Simulation summary

In the lab, TiO2 (phase not stated) shows a thermal conductivity of 3.4 W/(m K) (ceramic, commercial substrate). alpha-PbO2-type TiO2 (calculated at 300 K) was studied in r2SCAN meta-GGA, where its phonon thermal conductivity (κph) equals 7.6 W/mK, its lattice thermal conductivity without isotope scattering equals 7.6 W/mK, its κ_lat (grain size 100 nm) equals 5.7 W/mK, its phonon thermal diffusivity Dph equals 2.5 mm²/s, its CV per unit volume equals 3.00 MJ/(m³ K) and its heat-capacity-weighted relative anharmonic linewidth (% of phonon frequency) equals 2.8. MnCu2SiS4 (space group I-42m, tetragonal) (calculated at 600 K) was studied in r2SCAN meta-GGA, where its κ_lat (a axis) equals 2.6 W/mK, its phonon thermal conductivity along b equals 2.6 W/mK and its lattice thermal conductivity κl in the c direction equals 2.3 W/mK. ilmenite-type MnMgO3 (calculated at 300 K) was studied in r²SCAN+U, where its phonon thermal conductivity (κph) equals 22 W/mK, its lattice thermal conductivity without isotope scattering equals 23 W/mK, its κ_lat (grain size 100 nm) equals 12 W/mK, its phonon thermal diffusivity Dph equals 7.4 mm²/s, its CV per unit volume equals 3.02 MJ/(m³ K) and its heat-capacity-weighted relative anharmonic linewidth (% of phonon frequency) equals 0.78. Within r2SCAN meta-GGA, ZnGdPO (space group R-3m, rhombohedral) (calculated at 600 K) is found to have a κ_lat (a axis) of 4.7 W/mK, a phonon thermal conductivity along b of 4.7 W/mK and a lattice thermal conductivity κl in the c direction of 2.6 W/mK. ordered Cd0.5Zn0.5S (space group P-4m2, tetragonal) (calculated at 600 K) was studied in r2SCAN meta-GGA, where its phonon thermal conductivity (κph) equals 5.7 W/mK, its lattice thermal conductivity without isotope scattering equals 5.8 W/mK, its κ_lat (grain size 100 nm) equals 3.3 W/mK, its phonon thermal diffusivity Dph equals 3.1 mm²/s, its CV per unit volume equals 1.82 MJ/(m³ K) and its heat-capacity-weighted relative anharmonic linewidth (% of phonon frequency) equals 2.8. Within r2SCAN meta-GGA, Dy2S3 (space group Pnma, orthorhombic) (calculated at 300 K) is found to have a κ_lat (a axis) of 2.9 W/mK, a phonon thermal conductivity along b of 4.5 W/mK and a lattice thermal conductivity κl in the c direction of 3.0 W/mK. Within r²SCAN+rVV10, TiBa4P4 (space group P-43n, cubic) (calculated at 600 K) is found to have a phonon thermal conductivity (κph) of 1.1 W/mK, a lattice thermal conductivity without isotope scattering of 1.1 W/mK, a κ_lat (grain size 100 nm) of 0.76 W/mK, a phonon thermal diffusivity Dph of 0.83 mm²/s, a CV per unit volume of 1.28 MJ/(m³ K) and a heat-capacity-weighted relative anharmonic linewidth (% of phonon frequency) of 6.2. Within r2SCAN meta-GGA, Na2Sb4O7 (space group C2/c, monoclinic) (calculated at 300 K) is found to have a phonon thermal conductivity (κph) of 1.4 W/mK, a lattice thermal conductivity without isotope scattering of 1.4 W/mK, a κ_lat (grain size 100 nm) of 1.2 W/mK, a phonon thermal diffusivity Dph of 0.76 mm²/s, a CV per unit volume of 1.84 MJ/(m³ K) and a heat-capacity-weighted relative anharmonic linewidth (% of phonon frequency) of 4.6. Within r2SCAN meta-GGA, CuLaTeS (space group P2_1/c, monoclinic) (calculated at 300 K) is found to have a κ_lat (a axis) of 1.5 W/mK, a phonon thermal conductivity along b of 2.2 W/mK and a lattice thermal conductivity κl in the c direction of 1.6 W/mK. ZnP3 (space group Pmmn, orthorhombic) (calculated at 300 K) was studied in r2SCAN meta-GGA (remark: metallic, and in good metals electrons carry most of the heat; the lattice part leaves out scattering by electrons, so may be too high), where its κ_lat (a axis) equals 13 W/mK, its phonon thermal conductivity along b equals 15 W/mK and its lattice thermal conductivity κl in the c direction equals 11 W/mK. BaCa2(CO3)2F2 (space group Cmcm) (at 600 K) was studied in r2SCAN meta-GGA, where its κ_lat (a axis) equals 1.3 W/mK, its phonon thermal conductivity along b equals 1.1 W/mK and its lattice thermal conductivity κl in the c direction equals 1.4 W/mK. Within r2SCAN meta-GGA, AgCuF6 (space group P312) (at 300 K) is found to have a κ_lat (a axis) of 7.4 W/mK, a phonon thermal conductivity along b of 7.4 W/mK and a lattice thermal conductivity κl in the c direction of 13 W/mK. FeOSe (space group P2_1/c, monoclinic) (calculated at 300 K) was studied in r2SCAN meta-GGA, where its κ_lat (a axis) equals 2.0 W/mK, its phonon thermal conductivity along b equals 2.1 W/mK and its lattice thermal conductivity κl in the c direction equals 2.4 W/mK. tetragonal Nb5Ge3 (calculated at 600 K) was studied in r2SCAN meta-GGA (remark: metallic, and in good metals electrons carry most of the heat; by r2SCAN, their part is 21 W/(m K) at 300 K; the lattice part leaves out scattering by electrons, so may be too high), where its phonon thermal conductivity (κph) equals 6.1 W/mK, its lattice thermal conductivity without isotope scattering equals 6.2 W/mK, its κ_lat (grain size 100 nm) equals 4.6 W/mK, its phonon thermal diffusivity Dph equals 2.5 mm²/s, its CV per unit volume equals 2.42 MJ/(m³ K) and its heat-capacity-weighted relative anharmonic linewidth (% of phonon frequency) equals 0.72. Within r2SCAN meta-GGA, GaSO4F (space group C2/c, monoclinic) (calculated at 600 K) is found to have a phonon thermal conductivity (κph) of 2.3 W/mK, a lattice thermal conductivity without isotope scattering of 2.3 W/mK, a κ_lat (grain size 100 nm) of 2.1 W/mK, a phonon thermal diffusivity Dph of 0.73 mm²/s, a CV per unit volume of 3.19 MJ/(m³ K) and a heat-capacity-weighted relative anharmonic linewidth (% of phonon frequency) of 5.7. CrBaS2 (space group P4/nmm, tetragonal) (calculated at 300 K) was studied in r2SCAN meta-GGA, where its κ_lat (a axis) equals 3.6 W/mK, its phonon thermal conductivity along b equals 3.6 W/mK and its lattice thermal conductivity κl in the c direction equals 2.4 W/mK.